Calculated properties

Formula & Symmetry & Case & Method & Remark & Result \\
\hline
InGaZnO4 & P2/m & Mg on Zn's site next to Zn on Ga's site, with its cations ordered, net spin 1 μB at charge 0 and 0 μB at charge -1 & HISS & such barriers missed their lab check, and real ones can be far lower & classical electron capture barrier at charge 0 from the configuration coordinate diagram 0.45 eV; E$_{b}$ (Marcus), electron capture, q = 0 0.61 eV; nonradiative hole capture barrier in the Marcus approximation, charge state -1 before capture 0.00 eV \\
0.25 ML O(fcc)/Ir(111)-(2×2) & - & Si atom (in C4H12N2Si; bonded to 2 N, and to O and Ir of the surface) of reacted SiH2(NMe2)2 (split into C4H12N2Si (on Ir and O), H (on O) and H (on Ir)), coverage = 0.98/nm2 & RPBE ΔSCF on r2SCAN+rVV10 geometries & its lab check passed, but had no case like this; other products may be lower & Si 2p3/2 BE (vs. E$_{F}$, one-point calibration to experiment) 100.82 eV \\
wurtzite ZnO & P63mc & Re on Zn's site, charge +2, spin 3/2, about Cs symmetry, nucleus: Zn with 4 O at 1.92 to 2.09 Å, 3.06 Å from the atom with the most spin, mean of 2 alike & HSE06 hybrid DFT & - & ⁶⁷Zn quadrupolar coupling constant C$_{Q}$ 30.4 MHz; electric field gradient asymmetry parameter 0.27; net unpaired spin inside the atomic Voronoi polyhedron 0.008 electrons; atomic s spin population ρ$_{s}$ (PAW sphere) 0.005 electrons; p-projected spin magnetization within the atom's PAW sphere 0.001 electrons; d contribution to the site's PAW-sphere spin magnetisation 0.002 electrons \\
SiO$_{2}$(101) (α-cristobalite, single SiOH: 4.9 nm⁻²) & - & C atom (in C4H12NO3Si; bonded to 2 H, N and C; one of 2 alike) of the adsorbed product of the step O-SiH2(NEt2)* + O3 → O-SiH(NEt2)(OOOH)* (earlier: SiH2(NEt2)2 binds at O-H and loses NEt2 as HNEt2), coverage = 0.61/nm2 & HSE06 ΔSCF on r2SCAN+rVV10 geometries & not checked against measurements; the product may have lower forms & C 1s CLS relative to the free SiH2(NEt2)2 molecule, C bound to 2 H, N and C 0.01 eV \\
near-interface V_Mo in a-HfO$_{2}$/1L MoS$_{2}$ & - & 3.0 Å into monolayer MoS$_{2}$ from interface 1, site bonded to 6 S & HSE06+D3(BJ) & one site in one model; includes a wider rearrangement of the stack; the carrier is trapped on other atoms nearby; not converged with the cell's size; this method missed its lab check; includes rebonding & optical (+2 → +1) transition level above the monolayer MoS$_{2}$ VBM 1.63 eV; reorganisation energy released in charge state +1 after vertical charge transition from +2 0.76 eV; optical (+1 → +2) transition level above the monolayer MoS$_{2}$ VBM 0.58 eV; reorganisation energy released in charge state +2 after vertical charge transition from +1 0.29 eV; ΔQ between the relaxed geometries of charge states +2 and +1 18.2 amu^½ Å \\
RuAl(110) with 1.0 F per nm² on its terrace & - & etch step *RuF2 + *F → RuF3(g) (the Ru is an adatom, and takes F from the terrace), cell area 1.00 nm² & RPBE//r2SCAN+rVV10 & not checked against measurements; a higher saddle may lie on the way; a structure isn't fully relaxed; its electronic state is in doubt; r2SCAN+rVV10's magnetism here may be an artefact; the open-shell product is less sure & overall barrier including desorption (largest rise from any state to a later one) 3.90 eV \\
antiferrodistortive strontium titanium trioxide & - & Zn on the Ti site, charge -1, spin 1/2, about C1 symmetry, nucleus: O with 1 Ti at 1.83 Å, 1 Zn at 2.06 Å and 3 Sr at 2.60 to 2.81 Å, 3.04 Å from the atom with the most spin & PBEsol on HSE06 geometries & this charge is never the stable one; some of the distortion may be the host's own & ¹⁷O isotropic hyperfine coupling constant -3.93 MHz; ¹⁷O anisotropic HFCC A$_{aniso}$ (A∥ = A$_{iso}$ + 2A_aniso) -3.80 MHz; oxygen-17 quadrupole coupling constant (QCC) -0.91 MHz; net unpaired spin inside the atomic Voronoi polyhedron 0.023 electrons \\
intermediate of the gas-phase oxidative addition NbHCp2 + SiH4 → NbH2(SiH3)Cp2 & - & triplet PES, product bonds already made and reactant bonds still in place & ωB97M-V//ωB97X-D3(BJ) & not checked against measurements & enthalpy change from the free reactants at 298 K 73.0 kJ/mol \\
molybdenite (moly disulfide) & P6$_{3}$/mmc & Nb on the Mo site adjacent to N on the S site, 2H polytype, at the measured lattice, charge -1, Cs symmetry, atom: the defect's N, with 2 Mo and 1 Nb as neighbours & r2SCAN meta-GGA & - & single-atom spring constant k$_{max}$ along the stiffest direction with all other atoms clamped 16.7 eV/Å²; on-site IFC (intermediate axis, other atoms fixed) 16.0 eV/Å²; on-site IFC (softest axis, other atoms fixed) 14.0 eV/Å² \\
amorphous Ga-Zn oxide (Ga:Zn = 1:1) & - & O atom (bonded to 2 Ga and 1 Zn; 2.88 Å from the defect) at an O vacancy holding one H (charge -1; as H on metal; the missing O was bonded to 2 Ga and 1 Zn; nearest metals Ga at 1.2 Å, Ga at 1.8 Å, Zn at 2.1 Å, Ga at 3.4 Å and Ga at 3.7 Å) & r2SCAN meta-GGA & such values missed their lab check; a learned potential made the glass; metals trap two of the electrons & ¹⁷O quadrupole coupling constant (C_Q) 4.84 MHz; quadrupolar asymmetry parameter η$_{Q}$ 0.57 \\
one V atom on a free-standing 1H-WSe$_{2}$ sheet with an O impurity on one Se site of the upper surface & - & adatom arriving from the upper side, at its relaxed position & r2SCAN+rVV10 & - & Bader effective charge of V, positive for electron loss 0.79 e; Hirshfeld moment on V 3.58 μ_B; net spin moment 5 μ_B; nearest-neighbor V–O distance 2.00 Å; nearest-neighbor V–Se distance 2.62 Å; nearest-neighbor V–W distance 2.92 Å \\
amorphous LaAlO3 & - & reaction Al-O + NH3 → Al-NH2 + H-O of one molecule with one Al-O bond, at one 1.78 Å bond picked for a low transition state, with the attacked Al bonded to 4 O, and the leaving O to 2 Al and 2 La at angles of 99°, 109° and 136° to the bond & PBE0-D3(BJ) on r2SCAN+rVV10 geometries & a learned potential made the glass & calculated band gap at Γ of the host cell before the molecule is added 6.00 eV; calculated Γ–Γ gap of the periodic cell at the reactant-complex geometry 6.12 eV; calculated supercell bandgap at the Γ point in the transition state 6.15 eV; calculated E$_{g}$ (supercell, Γ, product state) 5.96 eV \\
(110)-oriented GaSb with a clean surface & - & etch step (*Sb)2(*SbCl)GaCl → the surface without it + GaCl(g) (GaCl leaving; once the site has reacted with 1 Cl2), cell area 1.58 nm² & rev-vdW-DF2//r2SCAN+rVV10 & not checked against measurements; it's only for a move to another site; the saddle may be that of another motion & ΔE‡ 1.29 eV; reverse barrier from the adsorbed products 0.70 eV; overall barrier including desorption (largest rise from any state to a later one) 1.41 eV \\
aqueous conversion of [TiCl3(OH)(H2O)2]⁻ (octahedral, doublet) to [TiCl3(OH)(H2O)]⁻ (trigonal bipyramidal, doublet) & - & reaction balanced with liquid water & PBE0-D3(BJ)/SMD//B3LYP-D4 with no outer waters & not checked against measurements & Gibbs energy change under standard-state conditions at 25 °C 5.9 kJ/mol \\
isolated slab with 8 metal-atom layers built from bulk ferroelectric Pca21 HfO$_{2}$ in the (011) orientation & - & top and bottom surfaces each with 1 adsorbed HCl per 37 Å² cell, polar direction c & PBEsol on r2SCAN+rVV10 geometries & not checked against measurements; includes the effect of the field from its faces' net charge; the bare film is only metastable; it may have no barrier to the lower form; only metastable & E$_{ads}$ per HCl on the clean slab (negative if exothermic) -2.231 eV \\
reaction Al(iPr-amd)(CH3)2* → Al(CH3)2* + iPr-amd* on Al-terminated θ-CuAl2(001) & - & iPr-amd: N,N'-diisopropylacetamidinate & harmonic transition-state theory on r2SCAN+rVV10//rev-vdW-DF2 & the same calculation in rev-vdW-DF2 missed its lab check on barriers & log₁₀ of the surface reaction probability per collision from the gas phase at 300 °C -2.8 \\